PBE run on Zr3Bi in I-4 finished: bulk modulus = 95 GPa
r²SCAN run on Cu3MnO4 in Pmma (remark: the magnetic order is undecided) finished: largest atomic moment = 2.57 μB, magnetisation = 0.00 T, lead of parallel spins over the best other order = -51 meV per magnetic atom